Simulation summary

Task: estimate the r²SCAN result for CuSi2Zr (I4/mmm, no. 139).
Answer: ΔHf -0.47 eV per atom

Task: estimate the r²SCAN result for Sr2ScPt4Sn3 (P-4m2).
Answer: 3d orbital population per Sc atom (occupied states) 1.7, EF-referenced center of mass of the occupied Sc 3d partial DOS -2.43 eV, 5d orbital population per Pt atom (occupied states) 9.2, EF-referenced center of mass of the occupied Pt 5d partial DOS -3.41 eV, 5s orbital population per Sn atom (occupied states) 1.5 and EF-referenced center of mass of the occupied Sn 5s partial DOS -7.87 eV

Task: estimate the r²SCAN result for In3Sc6Zn (P2_1/m, no. 11).
Answer: minimum scandium–zinc bond distance d_min 2.80 Å, minimum scandium–indium bond distance d_min 2.94 Å and Sc–Sc nearest-neighbor distance 3.10 Å

Task: estimate the HSE06 result for Hg4SSeTe2 (I-42m, no. 121).
Answer: computed fundamental gap including spin–orbit effects 0.00 eV